Calculated properties

* aqueous cleavage of the Si-C bond of SiF3-CH=CH2 (a cluster model of a low-k film, as made or after a plasma) by acid hydrolysis with H3O⁺, extra explicit waters: 3, etchant: 1 M, mechanism: associative: ωB97M-V/SMD//B3LYP-D4 (remark: this method missed its lab check; no saddle was found, so a constrained structure stands in for it; in ωB97M-V/SMD it lies below a neighboring minimum, so is no barrier from that side; probably too high, as the hydronium must stay beside the bond) first transition-state free energy referenced to the reactants at infinite separation (silicon–oxygen bond formation, 25 °C) 53.1 kJ/mol
* GaSb (F-43m) with Se on 1.56% of the Sb sites (2.7×10²⁰ cm⁻³), periodic array of neutral dopants, at the undoped r2SCAN+rVV10 lattice, no spin-orbit coupling: LAK on r2SCAN geometries (remark: not checked against measurements) energy shift of the top of the valence band on doping, with the cores of the host atoms lined up -0.037 eV, retained spectral weight at the valence band maximum (VBM) 98 %, Se contribution to the valence band maximum 0.5 %
* Si dangling bond (backed by two N and one O) near the interface of SiO2 on Si3N4, 0.7 Å into the amorphous Si3N4 from interface 2, total charge +1, reaction: Si-H → bare Si + H on a nearby anion: HISS (remark: one path at one site in one model; the reactants have a lower arrangement; not checked against measurements) E<sub>a</sub>,fwd 1.80 eV, total-energy change from initial to final state -0.79 eV
* a-InGaZnO (In:Ga:Zn = 1:2:1), In atom (bonded to 6 O; 2.73 Å from the defect) at interstitial H (charge -1; as a hydroxyl; nearest metals Ga at 2.5 Å, In at 2.7 Å, In at 3.0 Å, Ga at 3.1 Å and Zn at 3.1 Å): r2SCAN (remark: not checked against measurements; a learned potential made the glass; it may ionize in a larger cell; metals trap two of the electrons, and in HSE06 such forms are almost never as stable as charge +1; without the cell's charged background, about 0.2 eV higher per unit of positive charge; with the core hole its sign may differ) initial-state In 1s core-level shift (CLS) from the mean In binding energy in the defect-free film -0.14 eV, ΔE<sub>B</sub>(In 1s, initial state) with respect to the same site in the defect-free cell 0.29 eV